When Fe3Si (Fm-3m) is measured, the ordered moment is 2.3 μB (DO3, for Fe, B site, neutron diffraction). BLYP gives gupeiite (triiron silicide) a N(E) within ~0.2 eV of EF of 0.716 states/eV per atom, a ⟨vF⟩ of 2.886 10⁵ m/s, a spin polarisation of the electronic states near the Fermi level of -22.19 % and a largest local spin magnetic moment μ_spin of 2.495 μ_B.

r²SCAN predicts that CsNaMg2AsP (space group Imm2) has an enthalpy of formation of -0.76 eV per atom.

r²SCAN predicts that WNbS2Se2 (space group P3m1, No. 156) has a N(E) within ~0.2 eV of EF of 0.468 states/eV per atom.

LDA gives InGa4As4Bi (space group Imm2, No. 44) a mean atomic volume of 25.2 Å^3/atom.

r²SCAN predicts that Ni2GeSb (space group P-6m2, No. 187) has a mean atomic volume of 15.4 Å^3/atom.

r2SCAN+rVV10 gives CrTiSi3C5 (space group P3m1, No. 156) (biaxially strained by -0.5% in the (0001) plane) a magnetization M of 0.20 μB/atom.

GGA-PBEsol gives ordered K0.5Li0.5BeP (space group P-3m1, No. 164) an electron effective mass of 0.48 m₀.

r2SCAN+SOC predicts that PtZnIn2 (space group P6_3/mmc, No. 194) has a mean atomic volume of 19.3 Å^3/atom.

MVS gives WAlO4 (space group C2/m, No. 12) (biaxially strained by +2% in the (001) plane) a computed band gap of 1.68 eV.

r²SCAN gives CaMg3Rh4N4 (space group I-42m, No. 121) a N(E) within ~0.4 eV of EF of 0.369 states/eV per atom and a mixing energy relative to CaRhN and MgRhN in the P42/mmc structure of 1.079 meV atom⁻¹.

PET-MAD-S 1.6 (machine-learned potential) predicts that Ga3N2As (space group P3m1, No. 156) ((10-10) plane strained biaxially by +2%, remaining dimensions unchanged) has a lowest zone-centre optic mode frequency (negative when imaginary) of 44.23 cm^-1.

BEEF-vdW gives ScGe (scandium monogermanide) (space group Cmcm, No. 63) a N(E) within ~0.2 eV of EF of 0.527 states/eV per atom and a ⟨vF⟩ of 4.306 10⁵ m/s.

PBE0 predicts that FeB2 (iron diboride) (space group Pnma, No. 62) (at 20 GPa) has a computed lowest direct band-gap energy E_dir of 2.101 eV.

HSE predicts that HfTa3CN3 (space group Amm2, No. 38) (remark: doubtful: it includes the strain energy of another functional's geometry) has an enthalpy of formation of -1.12 eV per atom.

PET-OMat-S (machine-learned potential) gives PtCu3 (space group R-3m, No. 166) (in the PtNi3 lattice) (remark: without LO-TO splitting) a top zone-centre optical mode of 282 cm^-1.

PET-OMAD-S (machine-learned potential) predicts that LaScAl2 (space group Fm-3m, No. 225) has a longitudinal sound velocity vl (polycrystalline) of 4.646 km/s, a transverse wave speed cT in a polycrystalline solid of 2.366 km/s and a Debye temperature from elastic constants of 280.0 K.

SevenNet-0 (machine-learned potential) predicts that Ti4MoCo5 (space group P4/mmm) (remark: without LO-TO splitting) has a top zone-centre optical mode of 214 cm^-1.

GGA-PBEsol predicts that CdSiN2 (space group I-42d, No. 122) (at 4 GPa) has a mean atomic volume of 11.5 Å^3/atom.

GGA-PBEsol predicts that Ca2MnAg3Ge4 (space group C222, No. 21) has a magnetization M of 0.28 μB/atom.

r²SCAN predicts that ordered Sc0.25Al0.75N (space group Amm2, No. 38) (-2.4% uniaxial strain parallel to [010]) has a cell parameter a of 3.166 Å, a length of lattice vector b of 6.236 Å, a c of 9.158 Å, a ρ of 3.341 g/cc, an average nearest-neighbour interatomic distance of 1.907 Å and a minimum distance from Sc to its nearest neighbors of 2.021 Å.

GGA-PBEsol gives Ca3Ga2O6 (space group I4/mmm, No. 139) an enthalpy of formation of -2.51 eV per atom.

BEEF-vdW predicts that CoFI (space group P2_1/m, No. 11) has a mean atomic volume of 24.0 Å^3/atom.

r2SCANh gives ordered Ag2SnSe0.5S1.5Te (space group P1, No. 1) a mean atomic volume of 27.8 Å^3/atom.

PET-OMAD-S (machine-learned potential) gives Sc2S3 (scandium(III) sulfide) (space group Immm, No. 71) (in the Sc2Se3 lattice) (remark: without LO-TO splitting) a top zone-centre optical mode of 296 cm^-1.